First-principles data

Q: What does SevenNet-l3i5 (machine-learned potential) give for Y4NiPd3As4 (Pm)?
A: The elastic Debye temperature is 283.4 K.

Task: estimate the MACE-MPA-0 (machine-learned potential) result for BaAlAsPO8 (P3m1, No. 156).
Answer: elastic Debye temperature 421.5 K

Task: estimate the DFT-PBEsol result for K2PdS2 (Pbam, No. 55).
Answer: elastic Debye temperature 249.6 K

Task: estimate the DFT-r2SCAN result for Yb2H2BrCl (P4mm, No. 99).
Answer: elastic Debye temperature 218.4 K